{"formula": "YZrS2", "sg": "No. 194", "xc": "r²SCAN", "average volume per atom [Å3/atom]": 19.4}
{"formula": "HfGeAs", "sg": "P4/nmm", "xc": "r²SCAN", "electrical resistivity of a square nanowire 8 nm wide at 300 K (r2SCAN) [μΩ cm]": 31.1}